Simulation summary

## Nb2MoCr (P4/mmm)
DFT (r2SCAN) results
reflectivity at 450 nm: 58 %
reflectivity at 550 nm: 59 %
reflectivity at 633 nm: 58 %
reflectivity at 650 nm: 58 %

## tetragonal barium platinum zinc germanide (Ba2Pt4Zn3Ge) (P-4m2, no. 115)
DFT (r2SCAN) results
reflectivity at 450 nm: 48 %
reflectivity at 550 nm: 53 %
reflectivity at 633 nm: 61 %
reflectivity at 650 nm: 61 %

## WRh5 (Amm2)
DFT (r2SCAN) results
reflectivity at 450 nm: 67 %
reflectivity at 550 nm: 70 %
reflectivity at 633 nm: 70 %
reflectivity at 650 nm: 70 %

## Sc3Sn2 (P4/mbm)
DFT (r2SCAN) results
reflectivity at 450 nm: 40 %
reflectivity at 550 nm: 45 %
reflectivity at 633 nm: 48 %
reflectivity at 650 nm: 49 %